amorphous InGaZnO4 (cooled at 3 K/ps), O atom (bonded to 1 In, 2 Ga and 1 Zn; 2.95 Å from the defect) at an O vacancy (charge +2; the missing O was bonded to 3 Ga; nearest metals Ga at 1.7 Å, Ga at 2.1 Å, Ga at 2.7 Å, Ga at 2.7 Å and In at 3.3 Å) by DFT-r2SCAN (remark: not checked against measurements; a learned potential made the glass; includes a lasting rearrangement of the glass; without the cell's charged background, about 0.2 eV higher per unit of positive charge; with the core hole its sign may differ) → initial-state chemical shift of the O 1s binding energy from its mean in the defect-free film -0.15 eV, defect-induced initial-state shift in the O 1s binding energy of the same atom -0.07 eV